Ca3Pd7In2 (R-3m) | DFT-r2SCAN | calculated VBM–CBM gap 0.0 eV
RbCeO(AsO4) (C2/c) | DFT-r2SCAN | hole effective mass along the c axis 0.68 m0 | hole effective mass along a* 33 m0
Zn$_{2}$InAs$_{2}$ (#164) | DFT-r2SCAN | n(Zn 3d) per atom summed over filled states 10 | occupied Zn 3d band center relative to the Fermi level -7.55 eV | n(In 5s) per atom summed over filled states 1.4 | occupied In 5s band center relative to the Fermi level -4.30 eV | n(In 5p) per atom summed over filled states 1.4 | n(As 4s) per atom summed over filled states 1.7
Fe$_{4}$OF$_{7}$ (#36) | r2SCAN+U | Fe–O nearest-neighbor distance 1.82 angstrom | Fe–F nearest-neighbor distance 1.98 angstrom
K$_{3}$Am(PO$_{4}$)$_{2}$ (#11) | DFT-r2SCAN | mean atoms-in-molecules (AIM) charge on K 0.87 e | mean atoms-in-molecules (AIM) charge on Am 2.23 e | mean atoms-in-molecules (AIM) charge on P 3.85 e | mean atoms-in-molecules (AIM) charge on O -1.57 e
Ni$_{6}$SnTe$_{2}$ (#107) | DFT-r2SCAN | modulus of rigidity (G) 50.9 GPa | Young's modulus 134 GPa | ν 0.31 | density 8.86 g/cm³ | modulus of hydrostatic compression 120 GPa | universal elastic anisotropy index 0.24
Ca$_{3}$Au$_{2}$Al$_{9}$ (#71) | DFT-r2SCAN | n(Au 5d) per atom summed over filled states 9.6 | occupied Au 5d band center relative to the Fermi level -5.80 eV | n(Al 3p) per atom summed over filled states 2.5 | occupied Al 3p band center relative to the Fermi level -3.13 eV
Ba$_{4}$GeSI$_{2}$ (#10) | r2SCAN+rVV10 | ε$_{2}$^inter(0.5 eV) 3.2 | ε$_{2}$^inter(0.75 eV) 3.7 | ε$_{2}$^inter(1 eV) 4.2 | ε$_{2}$^inter(1.25 eV) 3.9 | ε$_{2}$^inter(1.5 eV) 3.8 | ε$_{2}$^inter(2 eV) 3.3
MgNiF$_{6}$ (#148) | r2SCAN+U | bulk-to-shear modulus ratio 1.14 | compressional wave velocity 5.14 km s⁻¹ | transverse sound velocity 3.27 km s⁻¹ | average sound velocity 3.59 km s⁻¹ | θ$_{D}$ 481 K | κ$_{ph}$,min 1.3 W m-1 K-1
NbRuSb half-Heusler | DFT-r2SCAN | mean atoms-in-molecules (AIM) charge on Nb 1.25 e | mean atoms-in-molecules (AIM) charge on Ru -1.10 e | mean atoms-in-molecules (AIM) charge on Sb -0.15 e
InSBr (indium thiobromide) (#14) | r2SCAN + SOC | r2SCAN+SOC band gap 2.70 eV
Ti$_{5}$Pd$_{4}$Pt (#123) | DFT-r2SCAN | intraband plasma frequency 4.62 eV | root-mean-square Fermi velocity 4.06 ×10⁵ m/s | interconnect figure of merit ρλ 9.82 ×10⁻¹⁶ Ω m² | smallest intraband plasma frequency 4.49 eV | Drude plasma energy (maximum over directions) 4.68 eV | product of bulk resistivity and mean free path (ρ$_{0λ}$) along the optimal axis 9.45 ×10⁻¹⁶ Ω m²